Formula; Space group; System; Method; Remark; Result
InScO3; R3c, No. 161; -; WC; doubtful: it includes the strain energy of another functional's geometry; energy of formation -2.60 eV per atom
MgCoMn3O8; R-3m, No. 166; -; PBE+U; -; "lattice constant a 5.871 Å; lattice constant c 14.96 Å"
GaBP2; P-6m2; -; HSE06; -; theoretical band gap 0.69 eV
SbAlO3; P4mm, No. 99; P = 1 GPa; rev-vdW-DF2; -; change in volume -0.921 %
HfTiSi4; Amm2, No. 38; +1.5% equibiaxial strain in (001); PBE; -; "longest distance from Si to its first shell of neighbours 2.809 Å; strain normal to the (001) plane -1.165 %"
Hf2S; P63/mmc, No. 194; -0.8% equibiaxial strain in (0001); SevenNet-l3i5 (machine-learned potential); -; "energy relative to the unstrained cell 1.429 meV/atom; mean in-plane stress, positive in tension -1.458 GPa"
A15 Cr3Ge; -; (001) biaxial strain, ε_∥ = +2%, ε_⊥ = 0; r2SCAN; -; density of states within about 0.2 eV of the Fermi level 0.792 states/eV per atom
VNbO4; I-4m2, No. 119; under uniaxial strain of -2.25% in the [001] direction; r2SCAN; -; theoretical band gap 0.00 eV